Crystal  Space group  System  Functional  Remark  Result
CdGeN2  No. 122  Mn(Ge) defect  r2SCAN with HSE06 band edges  -  emission linewidth at 300 K for electron capture by the +2 charge state 0.42 eV
orthorhombic perovskite KCaF3  -  Nd(Ca) defect  r2SCAN with HSE06 band edges  -  emission FWHM at 300 K for hole capture in charge state 0 0.80 eV
Ba2CaAl2As4  C2/m  Cr on Al's site  r2SCAN+rVV10 with HSE06 band edges  -  emission FWHM at 300 K for hole capture in charge state -1 0.22 eV
BaHfF6  No. 67  S(F) defect, 8m site at (0, 0.07, 0.16)  r2SCAN with HSE06 band edges  further charges may be stable  emission linewidth at 300 K for electron capture by the 0 charge state 0.75 eV